Calculated properties

crystal, case, theory, remark, initial-state Ga 1s binding-energy shift (relative to its element's mean in the defect-free film) [eV], initial-state Ga 1s binding-energy shift (relative to the same atom without the defect) [eV]
amorphous phase of InGaZnO4 (270 K/ps quench), "Ga atom (bonded to 4 O; to 5 O without the defect; 2.34 Å from the defect) at an O vacancy (charge 0; the missing O was bonded to 1 In, 2 Ga and 1 Zn; nearest metals In at 1.2 Å, Ga at 1.7 Å, Ga at 2.3 Å, Zn at 2.6 Å and In at 3.6 Å)", r2SCAN, not checked against measurements; a learned potential made the glass; with the core hole its sign may differ, 0.41, 0.51